DFT results

Formula & Method & Remark & Standard deviation over sites of the energy as a hydroxyl beside two trapped electrons less that as a hydride (charge -1) [eV] \\
\hline
H interstitial in 1:1:1 (In:Ga:Mg) amorphous In-Ga-Mg oxide & HSE06 (relaxed in HSE06) & a learned potential made the glass; not checked against measurements; some of its traps are shallow in r2SCAN, and may ionise in a larger cell & 0.40 \\
H at an interstitial site in amorphous In-W oxide (In:W = 14:1 at. ratio) & DFT (r2SCAN) & a learned potential made the glass; not checked against measurements; some of its traps are shallow in r2SCAN, and may ionise in a larger cell & 0.31 \\
H at an interstitial site in amorphous In-Nb oxide (In:Nb = 5:1 at. ratio) & HISS & a learned potential made the glass; not checked against measurements; some of its traps are shallow in r2SCAN, and may ionise in a larger cell & 0.45 \\
interstitial H in amorphous In-Sn oxide (In:Sn = 1:1) & DD-PBE0 & a learned potential made the glass; not checked against measurements; some of its traps are shallow in r2SCAN, and may ionise in a larger cell & 0.57 \\
H interstitial in 3:1:2 (In:W:Zn) amorphous In-W-Zn oxide & HSE06 (relaxed in HSE06) & a learned potential made the glass; not checked against measurements & 0.41 \\